Computed values

Task: estimate the r²SCAN+rVV10 with HSE06 band edges result for Si vacancy in Ag2CdSiSe4 [I-42m] (in the growth that favours it most) (remark: further charges may be stable).
Answer: energy of formation for net charge -4 with the electron chemical potential at the VBM 7.55 eV

Q: What does DFT-HSE06 give for a (210)-oriented surface of MgCd3Te4 [No. 215] (Cd (out of MgCd) termination above a half-occupied layer of Te, a half-occupied layer of Cd and 2 Te, from the bulk band edges)?
A: The EA is 3.68 eV.

Q: What does DFT-HSE06 give for a (001)-oriented surface of Ti2Ni2GaSb [No. 122] (Ti termination above GaSb, from the bulk band edges)?
A: The IP is 4.65 eV.

Task: estimate the DFT-r2SCAN result for a (001)-oriented surface of ScNiPtCu [No. 47] (PtCu termination above ScNi and, on the other side, ScNi termination above PtCu).
Answer: mean E_surf 1.91 J m⁻² and average of the principal surface stresses (mean of both faces, tension positive) 2.2 N/m

Task: estimate the r²SCAN with HSE06 band edges result for a vacancy on the Ga sublattice (VGa) in Bi3Ga5O12 [No. 230] (24d site (0.38, 0, 0.25), growth conditions most favorable to the defect).
Answer: formation energy with the Fermi level at midgap -0.35 eV

Q: What does r²SCAN+rVV10 give for the (11-20) surface of Te [R-3] (ending in Te over Te and Te, from the bulk band edges)?
A: The EA is 4.37 eV.
In the lab, Te (P3121) shows an electron affinity of 4.6 eV.

Task: estimate the DFT-r2SCAN result for a (10-10)-oriented surface of barium cadmium tantalate (Ba3CdTa2O9) [No. 164] (a half-occupied layer of BaCdO termination above 2 O, from the bulk band edges).
Answer: IP 5.13 eV

Q: What does r²SCAN+rVV10 with HSE06 band edges give for interstitial Se in Ge2TeSe [R3m] (in the growth that favours it most) (remark: further charges may be stable)?
A: The formation energy with the Fermi level at midgap is 0.62 eV.

Task: estimate the DFT-HSE06 result for a Sc-on-Ca antisite defect (ScCa) in CaSc2TiO6 [No. 146] (remark: further charges may be stable).
Answer: ε(1+/0) − E_v 4.15 eV and donor ionization energy (1+/0) 1.06 eV

Task: estimate the DFT-r2SCAN result for a configurationally random alloy of Ag0.5Ru0.5 [No. 194].
Answer: cell volume per atom 15.4 Å³/atom

Q: What does DFT-r2SCAN give for a (211)-oriented surface of Ca3Ir4Si4 [No. 217] (CaIrSi termination above 2 Ir)?
A: The work function Φ is 3.69 eV.

Task: estimate the r²SCAN+rVV10 with HSE06 band edges result for As on In's site in InGa3As4 [P-43m].
Answer: ε(2+/1+) − E_v 0.46 eV, E_c − ε(2+/1+) 0.53 eV, ε(1+/0) − E_v 0.86 eV and donor ionization energy (1+/0) 0.14 eV